ZnGeO3 ilmenite, -2.25% biaxial strain in the (11-20) plane by HSE06 → calculated smallest direct gap 4.691 eV, median energy of the optical transitions 12.52 eV
tetragonal TiSnO4 [I-4m2, No. 119] by GLLB-SC → calculated smallest direct gap 4.919 eV
monoclinic Li4CdN2 [C2/m, No. 12], -1.2% biaxial strain in the (0001) plane by PBE0-1/3 → calculated smallest direct gap 3.652 eV, median energy of the optical transitions 6.403 eV
U2Ni2In [P4/mbm] by TASK → density of states within about 0.2 eV of the Fermi level 1.431 states/eV per atom, spin polarisation near the Fermi level 60.55 %, largest spin moment on one atom 2.197 μB
cubic Re3Ir [Pm-3m, No. 221], -2% biaxial strain in the (001) plane by HSE06 → volume 14.0 Å³ per atom
rhombohedral CdSnO3 [R-3c, No. 167], -1% biaxial strain in the (0001) plane by PBEsol → volume 12.3 Å³ per atom
tetragonal Pd4Ag2AlZn [P4/mmm, No. 123] by PET-MAD-S 1.6 (machine-learned potential) → bulk modulus 123 GPa
tetragonal ordered Al2Sn0.5Ge0.5Te [I-4, No. 82], -1.2% uniaxial strain along [110] by r2SCAN → calculated smallest direct gap 1.193 eV